{"compound": "antifluorite Be2C", "system": "+2.4% biaxial strain in the (110) plane", "method": "GW (G0W0@LDA)", "calculated minimum direct energy gap [eV]": 4.876}
{"compound": "LaLuAl2O6", "space_group": "I-42m", "method": "PBE", "calculated minimum direct energy gap [eV]": 3.973}
{"compound": "GeSi2N4", "space_group": "Cc", "system": "+0.5% uniaxial strain along [010]", "method": "HSE06@PBE", "calculated minimum direct energy gap [eV]": 4.809}
{"compound": "GaAlSb2", "space_group": "P3m1", "method": "HSEsol+SOC", "calculated minimum direct energy gap [eV]": 0.585}